At the DFT (LDA) level, CsCl-type cesium auride [No. 221] (at a pressure of 2 GPa) shows a directionally averaged hole effective mass (harmonic mean) of 0.135 m_e.

At the revPBE level, cadmium zinc telluride (CdZn3Te4) [No. 8] (biaxial ε_∥ = -2.25%, (001) plane) shows a directionally averaged hole effective mass (harmonic mean) of 0.210 m_e.

According to DFT-PBE, O4 Si1 Sn1 [No. 31] (biaxial ε_∥ = -0.5%, (001) plane) has a directionally averaged hole effective mass (harmonic mean) of 1.601 m_e, a strain energy of 0.622 meV per atom and a half-trace of the in-plane stress tensor (compression negative) of -1.754 GPa.

At the mBJ level, H2 Na1 O2 Tl1 [No. 6] (remark: doubtful) shows a directionally averaged hole effective mass (harmonic mean) of 0.911 m_e.

According to DFT-PBEsol, Ge1 Hf1 O8 Si2 [No. 47] (at a pressure of 20 GPa) has a directionally averaged hole effective mass (harmonic mean) of 1.584 m_e.

According to DFT-PBEsol, Ga2 Mg1 S2 Se2 [No. 5] (ε_biax = +2.25% in the (001) plane, all other strains zero) has a directionally averaged hole effective mass (harmonic mean) of 0.591 m_e and a half-trace of the in-plane stress tensor (compression negative) of 1.984 GPa.

At the PW91 level, B2 In1 N3 [No. 156] (-3.6% axial strain in the [0001] direction) shows a directionally averaged hole effective mass (harmonic mean) of 1.045 m_e, a strain energy of 22.53 meV per atom and an axial stress under uniaxial loading (tensile positive) of -23.05 GPa.

At the DFT-PBEsol level, wurtzite magnesium telluride [No. 186] (biaxial ε_∥ = +1%, (0001) plane) shows a directionally averaged hole effective mass (harmonic mean) of 0.391 m_e.

At the DFT-r2SCAN level, K2 Nb1 O6 Sb1 [No. 25] (biaxial ε_∥ = -2%, (100) plane) shows a directionally averaged hole effective mass (harmonic mean) of 1.241 m_e.

At the DFT-PBEsol level, beta-sodium disulfide (at a pressure of 6 GPa) (remark: doubtful) shows a directionally averaged hole effective mass (harmonic mean) of 0.823 m_e.

At the PBE+U level, Pb2TiZrO6 [P4/mcc] shows a directionally averaged hole effective mass (harmonic mean) of 0.486 m_e.

At the r2SCAN+rVV10 level, Ba2TiSnO6 [P4/mmm] (remark: doubtful) shows a directionally averaged hole effective mass (harmonic mean) of 1.154 m_e.

At the DFT (LDA) level, tungsten molybdenum telluride (WMo3Te8) [No. 44] (+1.5% axial strain in the [001] direction) shows a directionally averaged hole effective mass (harmonic mean) of 1.278 m_e.

According to DFT-PBEsol, Al3V3N8 [Pm] (+1% biaxial strain in the (100) plane) has a directionally averaged hole effective mass (harmonic mean) of 2.157 m_e, a strain energy of 1.955 meV per atom and a half-trace of the in-plane stress tensor (compression negative) of 2.654 GPa.

According to DFT-PBEsol, pyrochlore Y2Mn2O7 (-0.75% axial strain in the [001] direction) (remark: doubtful) has a directionally averaged hole effective mass (harmonic mean) of 1.948 m_e.

According to DFT-PBE, Ge5 Si9 [No. 160] (-0.75% axial strain in the [0001] direction) has a directionally averaged hole effective mass (harmonic mean) of 0.152 m_e, a strain energy of 0.638 meV per atom and an axial stress under uniaxial loading (tensile positive) of -1.220 GPa.

According to optB88-vdW, scandium gallium aluminum oxide (Sc2GaAlO6) [No. 8] (-1.5% axial strain in the [100] direction) (remark: doubtful) has a directionally averaged hole effective mass (harmonic mean) of 1.746 m_e.

At the DFT-PBE level, ZrGeO4 (zirconium germanate) [No. 125] (remark: doubtful) shows a directionally averaged hole effective mass (harmonic mean) of 1.959 m_e.

According to DFT-PBE, alpha-quartz silica (+1% axial strain in the [0001] direction) (remark: doubtful) has a directionally averaged hole effective mass (harmonic mean) of 3.970 m_e.

According to DFT-PBE, Ba2H3NSe6 [P-62m] (remark: doubtful: the gap is so narrow that the bands may be inverted) has a directionally averaged hole effective mass (harmonic mean) of 1.056 m_e.

At the DFT-PBEsol level, InGa4N5 [I-4m2] shows a directionally averaged hole effective mass (harmonic mean) of 0.289 m_e.

At the DFT-PBE level, a sheet of Ge2TeSe (+2% uniaxial strain along a shortest lattice vector) shows a directionally averaged hole effective mass (harmonic mean) of 0.272 m_e, a strain energy of 1.806 meV per atom and a uniaxial stress as force per unit width (positive for tension) of 0.671 N/m.

At the DFT-r2SCAN level, Al1 Ga1 Hf1 Mo1 O8 [No. 8] (biaxial ε_∥ = -1.2%, (010) plane) (remark: doubtful) shows a directionally averaged hole effective mass (harmonic mean) of 7.152 m_e.

According to GFN1-xTB (tight binding), a sheet of Mo2SeS3 (+1.6% biaxial strain in its plane) has a directionally averaged hole effective mass (harmonic mean) of 1.199 m_e, a strain energy of 5.143 meV per atom and an avg. in-plane σ_2D (tension > 0) of 1.591 N/m.

At the DFT-PBE level, Ge5 Si3 [No. 160] shows a directionally averaged hole effective mass (harmonic mean) of 0.115 m_e.

At the DFT-PBEsol level, strontium hafnium tin oxide (Sr2HfSnO6) [No. 123] (remark: doubtful) shows a directionally averaged hole effective mass (harmonic mean) of 1.281 m_e.

At the RPBE level, Mo1 Se2 Te2 W1 [No. 156] (+0.75% axial strain in the [11-20] direction) shows a directionally averaged hole effective mass (harmonic mean) of 1.102 m_e.

According to DFT (LDA), lonsdaleite silicon (biaxial ε_∥ = +3%, (0001) plane) (remark: doubtful: the gap is so narrow that the bands may be inverted) has a directionally averaged hole effective mass (harmonic mean) of 0.237 m_e. In experiments on unstrained Si (Fd-3m), the hole mass is 0.49 m_e (300 K).

According to DFT-PBE, Mg4 Se4 Sn1 Te1 [No. 160] has a directionally averaged hole effective mass (harmonic mean) of 0.597 m_e.

According to MS2, magnesium cadmium tin oxide (MgCdSn2O6) [No. 146] (at a pressure of 16 GPa) has a directionally averaged hole effective mass (harmonic mean) of 2.155 m_e.

According to LAK, Al2 Ge1 Hf1 O6 [No. 123] has a directionally averaged hole effective mass (harmonic mean) of 2.157 m_e.

According to DFT-r2SCAN, lead tin hafnium oxide (Pb2SnHf3O9) [No. 164] has a directionally averaged hole effective mass (harmonic mean) of 0.518 m_e.